Calculated properties

Within r²SCAN+D3(BJ), Ta9As2Te16 (space group P1, triclinic) (dopant pair: middle) is found to have a density of states within about 0.4 eV of the Fermi energy of 0.356 states/eV per atom.